DFT results

When TiRu5Si4 (#123) is calculated with HSE06, the formation enthalpy is -0.89 eV per atom. When Pt3In2S2 (R-3m) is calculated with PET-OMAD-S (machine-learned potential), the frequency of the lowest Γ-point optical mode (negative values denote imaginary frequencies) is -31.17 cm⁻¹. We ran PBEsol on Ba2GeTe4 (P21/m) (remark: doubtful) and found that its electron effective mass m* is 0.57 mₑ. We ran HSE06 on PdAuNiSn (#156) and found that its bulk modulus K is 105 GPa. We ran PBEsol on GdGa3O6 (#146) (remark: doubtful) and found that its directionally averaged hole effective mass (harmonic mean) is 3.044 mₑ. When TiVSi (#129) (uniaxial strain ε = +2% along [100]) is calculated with MACE-MPA-0 (machine-learned potential), the E_strain is 0.196 meV/atom and the stress along the uniaxial loading direction (positive for tension) is 0.358 GPa. We ran HSE06+D3(BJ) on ZrSn3S7Se (P3m1) (+1.12% shear strain between [11-20] and [1-100]) (remark: without LO-TO splitting) and found that its maximum zone-center phonon frequency (no LO-TO splitting) is 373 cm⁻¹. When GaGe2Sb (#122) (under an applied pressure of 3 GPa) is calculated with MACE-MPA-0 (machine-learned potential), the frequency of the lowest Γ-point optical mode (negative values denote imaginary frequencies) is 38.26 cm⁻¹. We ran PBEsol on InGa3Sb2As2 (#25) and found that its bulk modulus K is 56 GPa. We ran LDA on BeCdSn2P4 (#82) (remark: doubtful: it includes the strain energy of another functional's geometry) and found that its formation enthalpy is -0.13 eV per atom. When fluorite-type SrCl2 is calculated with PET-OMAD-S+D3(BJ) (machine-learned potential) (remark: without LO-TO splitting), the maximum zone-center phonon frequency (no LO-TO splitting) is 189 cm⁻¹. When Ta8Al2SiGe (P422) is calculated with PBEsol, the calculated VBM–CBM gap is 0.00 eV. We ran PET-OMAD-S (machine-learned potential) on ordered PbS0.75Te0.25 (#12) and found that its atomic volume is 27.5 Å³/atom. We ran PBEsol on AgTeO3 (P21/m) and found that its formation enthalpy is -0.73 eV per atom. When trigonal LiNbO3 (biaxially strained by -1% in the (11-20) plane) is calculated with G0W0+BSE, the binding energy of the lowest zero-momentum exciton is 0.657 eV, the lowest dipole-allowed exciton energy is 5.203 eV and the refractive index n at 589 nm with electron-hole interaction is 2.283. As measured, unstrained LiNbO3 (R3c) has a refractive index of 2.25. When LaPd2Al (#166) is calculated with PET-OMat-S (machine-learned potential), the atomic volume is 21.1 Å³/atom.